DFT results

quartz-type germanium(IV) oxide, iron atom occupying a germanium lattice site, on 1 of 9 sublattice sites | LDA (remark: doubtful: it includes the strain energy of another functional's geometry) | substitution energy E_sub 2.83 eV
LiFrPo (#129) | HSE12s+SOC | calculated minimum direct band gap 1.146 eV | hole eff. mass (directional harmonic avg.) 0.439 m_0
Al4Zn3Ba (#123), germanium atom occupying an aluminum lattice site, on 1 of 16 sublattice sites | rMS-RPBEl | density of electronic states g(E) within roughly 0.4 eV on either side of the Fermi level 0.337 states/eV per atom
Ti3NbHfC5 (#107) | mBEEF (remark: doubtful: it includes the strain energy of another functional's geometry) | formation energy -0.89 eV/atom
TaHfSe2Te2 (#2), neutral tellurium-on-selenium antisite (next to 2 Hf and 1 Ta), periodic cell with 24 atoms | r2SCAN | density of electronic states g(E) within roughly 0.4 eV on either side of the Fermi level 0.442 states/eV per atom
Cu3BaO4 (#65), iron atom occupying a copper lattice site (site 2 of 2), on 1 of 12 sublattice sites | PBEsol | substitution energy E_sub -1.19 eV
tantalum triselenide (#11), 2D form, 1 ML | r²SCAN+D3(BJ) | density of electronic states g(E) within roughly 0.2 eV on either side of the Fermi level 0.115 states/eV per atom
Ga4V2Zr (#139), hafnium atom occupying a zirconium lattice site, on 1 of 4 sublattice sites | r²SCAN+SOC | density of electronic states g(E) within roughly 0.4 eV on either side of the Fermi level 0.435 states/eV per atom
barium aluminum sulfide (#97) | HSE06 | formation energy -1.67 eV/atom
In3Y (#12) | GAM | density of electronic states g(E) within roughly 0.4 eV on either side of the Fermi level 0.419 states/eV per atom
Pd6Y2Si (#166) | PBEsol | V/N 17.1 Å3/atom
GaBNP (#12), 2D form, 1 ML | rVV10 | cleavage energy E_cl 0.48 J/m^2
LaBaNO (#26), neutral missing nitrogen atom, 32-atom supercell, referenced to the pure elements | r2SCAN | formation enthalpy 2.75 eV
VH4O2I2 (#12) | PBEsol | formation energy -0.94 eV/atom
Ta4SrO11 (#182), manganese atom occupying a tantalum lattice site (site 2 of 2), on 1 of 8 sublattice sites | TPSS | calculated largest eigenvalue gap in the neighborhood of the Fermi level 0.843 eV | calculated highest occupied to lowest unoccupied eigenvalue gap 0.471 eV
AlCs2HF4 (#123) | PBEsol | effective mass of electrons 0.89 m_0